Computed values

GGA-PBEsol run on MgInSe2I [P2/m] finished: conduction-band effective mass = 0.14 mₑ
GGA-PBE run on MgCd2O3 [Imm2] finished: conduction-band effective mass = 0.15 mₑ
PW91 run on wurtzite ZnO [P63mc], -1% uniaxial strain along [1-100] finished: conduction-band effective mass = 0.16 mₑ [experiment: unstrained ZnO (P63mc): electron mass 0.27 m_e (mean value)]
GGA-PBEsol run on orthorhombic Ba2Cs2Cl3Br3 [Pmm2, no. 25] finished: conduction-band effective mass = 0.43 mₑ
PBEsol+D3 run on tetragonal Sn2GeSiO8 [I-4, no. 82], +0.75% equibiaxial strain in (100) finished: conduction-band effective mass = 0.19 mₑ
GGA-PBEsol run on triclinic SnMg4GeSi2N8 [P1, no. 1] finished: conduction-band effective mass = 0.29 mₑ
GGA-PBEsol run on rhombohedral Zn3HgCdS5 [R3m, no. 160], +0.8% equibiaxial strain in (0001) finished: conduction-band effective mass = 0.11 mₑ
AM05 run on hexagonal dipotassium disulfide (KS) [P-62m, no. 189] finished: conduction-band effective mass = 0.50 mₑ
GGA-PBEsol run on hexagonal ScInO3 [P6_3/mmc, no. 194], +1.5% equibiaxial strain in (0001) finished: conduction-band effective mass = 0.29 mₑ
GGA-PBE run on ScIn2GaO6 [R3], -0.75% biaxial strain in the (0001) plane finished: conduction-band effective mass = 0.28 mₑ
r²SCAN+D3(BJ) run on rhombohedral Al2TeSe [R3m, no. 160] (remark: doubtful) finished: conduction-band effective mass = 0.42 mₑ
PBEsol+D3 run on orthorhombic Zn2SeTe [Pmn2_1, no. 31] finished: conduction-band effective mass = 0.09 mₑ